TASK predicts that an O vacancy near the interface of amorphous Al$_{2}$O$_{3}$ on bixbyite In$_{2}$O$_{3}$(001) (0.0 Å into the a-Al$_{2}$O$_{3}$ from interface 2) (remark: one site in one model; a metastable level in HSE06; a nearby site is lower; a lower state of another sort isn't counted; includes a wider rearrangement of the stack; a lower structure may be missing; the same calculation in HSE06 missed its lab check) has a charge-transition level (+2/+1) above the valence band edge of bixbyite In$_{2}$O$_{3}$ of 2.35 eV.